compound; case; theory; remark; Cl–Si distance to the 2 nearest Si neighbors [Å]; force constant k of the Cl–Si stretch (2 nearest Si atoms) [eV/Å²]; distance between Cl and its 3rd closest Si neighbor [Å]; spring constant for stretching between chlorine and the 3rd closest silicon atom [eV/Å²]; 4th shortest Cl–Si interatomic distance [Å]; bond-stretching force constant k between Cl and its 4th closest Si atom [eV/Å²]
4H-SiC; Cl_C defect, 4H polytype, C(h) site, neutral charge state, 1 unpaired electron; hybrid DFT (HSE06); from a small supercell, whose images affect the defect strongly; 2.19; 4.7; 2.50; 1.2; 2.57; 1.3